Computed values

formula  space group  system  lab value  functional  result
InBN2  R-3m  -  -  GGA-PBE  D_calc 6.992 g/cm³; ⟨d_NN⟩ 2.008 Å; length of lattice vector a 2.901 Å; c-axis length 15.02 Å; ⟨d⟩ from the B site to its 6 NNs 1.907 Å
SnC3Si  R3m, no. 160  -  -  LDA  D_calc 5.276 g/cm³; ⟨d_NN⟩ 1.848 Å; length of lattice vector a 3.190 Å; c-axis length 39.17 Å; ⟨d⟩ from the C site to its 4 NNs 1.936 Å
Au3Ag2Cu2Sn2  P3m1, no. 156  -  -  GGA-PBEsol  D_calc 12.70 g/cm³; ⟨d_NN⟩ 2.704 Å; length of lattice vector a 4.573 Å; c-axis length 8.457 Å; ⟨d⟩ from the Sn site to its 14 NNs 3.004 Å
SnCSi2O8  Imm2, no. 44  at 5 GPa  -  GGA-PBEsol  D_calc 4.998 g/cm³; ⟨d_NN⟩ 1.579 Å; ⟨d⟩ from the C site to its 6 NNs 1.863 Å
PbSrTi2O6  Fm-3m, no. 225  -  -  r²SCAN  D_calc 6.670 g/cm³; ⟨d_NN⟩ 2.126 Å; length of lattice vector a 7.854 Å; ⟨d⟩ from the Pb site to its 12 NNs 2.777 Å
PdNi3Si4  Pm  -  -  r²SCAN  D_calc 6.478 g/cm³; ⟨d_NN⟩ 2.300 Å; length of lattice vector a 5.259 Å; lattice constant b 3.351 Å; c-axis length 5.743 Å; ∠(a, c) of the conventional cell 90.26 degrees
rhombohedral sodium nickel dioxide  -  -  a = 2.96, c = 15.77 Å (hexagonal, high-temperature form, above 220 C); NaNiO2 (monoclinic low-temperature form, C2/m): density = 4.72 g/cm³  GGA-PBEsol  D_calc 4.849 g/cm³; ⟨d_NN⟩ 2.058 Å; length of lattice vector a 2.953 Å; c-axis length 15.47 Å; ⟨d⟩ from the Ni site to its 6 NNs 1.964 Å
Zr5SiN8  F-43m  -  -  GGA-PBEsol  D_calc 5.643 g/cm³; ⟨d_NN⟩ 2.009 Å; length of lattice vector a 8.887 Å; mean first-shell distance at the Zr site 2.185 Å